cubic BeMn [Pm-3m], compare: mixture
functional: RPBE
volume in RPBE: 10.26 Å³ per atom
formation energy in RPBE: -0.122 eV per atom
largest moment on an atom in RPBE: 2.46 μB